compound	symmetry	system	method	remark	result
Ni₅Fe	Cmmm	-	MEAM (force field)	-	polycrystalline shear modulus in the Voigt-Reuss-Hill approximation 88.86 GPa; E_Hill 229.5 GPa; Poisson's ratio (Voigt–Reuss–Hill average) 0.291; longitudinal wave speed cL in a polycrystal 5.895 km/s; shear sound speed (polycrystalline) 3.199 km/s; elastic Debye temperature θD 475.9 K
RbSO₂H	C2/m	V_Rb⁰ (5-fold site), calculated in a cell of 40 atoms	DD-RSH-CAM	doubtful: a hybrid seldom loses a moment, so this one has probably kept a false state from its start	theoretical largest energy gap near the Fermi level 4.810 eV; theoretical energy gap between occupied and unoccupied states 0.000 eV; total magnetic moment per cell 0.000 Bohr magnetons; largest on-site spin moment 0.137 Bohr magnetons
TaMnCa₂O₆	P2₁/m	-	GGA-PBEsol	-	mean atomic volume 11.5 Å3/atom
MnScCsBr₆ (112̄0)	P312	3.4 Å thick film	r²SCAN+rVV10	doubtful: it includes the strain energy of another functional's geometry	specific surface energy 0.19 J m-2
Al₂W₃NbN₆	R3	-	HSE	-	second-order elastic constant C33 590.0 GPa; second-order elastic constant C44 17.74 GPa; Poisson's ratio (Voigt–Reuss–Hill average) 0.397
TaZrHf₂Se₈	Pm	-	rev-vdW-DF2	-	ΔHf -1.20 eV atom⁻¹
In₂AgNb	P4/mmm	V_In⁰, calculated in a cell of 32 atoms	r²SCAN	-	mean density of states in a window of roughly ±0.4 eV centred on EF 0.360 states/eV per atom
ordered Cd₀.₃₇₅Hg₀.₆₂₅Te	Cm	Bi_Te (site 6 of 8), sublattice concentration 1/16	GAM	doubtful: the moment doesn't fit the electron count, so bands are partly filled on this k-mesh	theoretical energy gap between occupied and unoccupied states 0.000 eV